DFT results

At the DFT-PBEsol level, a sheet of WAsBr (remark: doubtful) shows a CBM depth below vacuum of 5.14 eV.

According to DFT (r2SCAN), YSc3InN5 (Imm2, No. 44) has a theoretical band gap of 1.06 eV.

According to DFT-PBEsol, B3NP2 (P3m1, No. 156) has a transverse acoustic velocity v_T in polycrystalline form of 7.058 km/s and a Debye temperature from elastic constants of 1086 K.

In experiments on unstrained ZnS (zinc blende, F-43m), the band gap is 3.7 eV. At the HSE06@PBE level, zinc-blende ZnS (F-43m) (+2% biaxial strain in the (001) plane, other dimensions held) shows a theoretical direct gap E_g,dir of 3.148 eV.